First-principles data

Sc2TiO5 [Cmc2_1], Mn atom occupying a Sc lattice site (site 1 of 2), 1/12 substitution by GGA-PBEsol => net spin moment of the cell 4 μB, largest spin moment on one atom 3.238 μB